YPtGe2 (space group Immm, orthorhombic) | r2SCAN meta-GGA | density 9.23 g/cm³ | energy above competing phases -9 meV/atom | cohesive energy 5.33 eV/atom | states at Fermi level 0.27 per eV per atom
ThCd3 (space group P63/mmc, hexagonal) | r2SCAN meta-GGA | density 9.51 g/cm³ | energy above competing phases 3 meV/atom | cohesive energy 2.47 eV/atom | states at Fermi level 0.46 per eV per atom